Simulation summary

| Formula | Space group | System | Functional | Remark | Em in the (001) plane [eV] | Formation energy of the highest transition state for Ag migration, referenced to bulk Ag [eV] |
|---|---|---|---|---|---|---|
| hexagonal Ta₂AlC | P6₃/mmc, #194 | Agᵢ migration | optB86b-vdW on r2SCAN geometries | not checked against measurements | 0.32 | 2.48 |